InMe3 adsorbed on α-cristobalite SiO2(101) with 4.9 Si-CH3 per nm², coverage 0.61 per nm², intact / r2SCAN+rVV10 (remark: not checked against measurements) / adsorption energy (negative if bound): -0.50 eV